First-principles data

MACE-MPA-0 (machine-learned potential) predicts that CoSiZr (space group P4/nmm) has a shear modulus (Hill average) of 99.46 GPa, a Young's modulus (Hill average) of 250.2 GPa, an elastic constant C11 of 294.0 GPa, an elastic constant C12 of 112.7 GPa, an elastic constant C13 of 122.9 GPa and an elastic constant C33 of 249.2 GPa.
MACE-MPA-0 (machine-learned potential) predicts that CdSnCl6 (space group R-3) has a shear modulus (Hill average) of 11.07 GPa, a Young's modulus (Hill average) of 26.98 GPa, an elastic constant C11 of 26.60 GPa, an elastic constant C12 of 4.26 GPa, an elastic constant C13 of 13.13 GPa and an elastic constant C33 of 36.39 GPa.
PBEsol predicts that La₃Ni₄O₁₀Y (space group Pm) has a shear modulus (Hill average) of 60.46 GPa, a Young's modulus (Hill average) of 159.4 GPa, a highest zone-centre vibration of the computed cell of 599.2 cm⁻¹, an energy of mixing from La2Ni2O5 and Y2Ni2O5 in the P42/m structure of 6.328 meV/atom, a Poisson's ratio (Hill average) of 0.318 and a longitudinal speed of sound in a polycrystal of 5.821 km/s.
MACE-MPA-0 (machine-learned potential) gives C₂CrTa (space group P4/mmm) a shear modulus (Hill average) of 152.5 GPa, a Young's modulus (Hill average) of 389.2 GPa, an elastic constant C11 of 497.8 GPa, an elastic constant C12 of 227.2 GPa, an elastic constant C13 of 153.3 GPa and an elastic constant C33 of 549.3 GPa.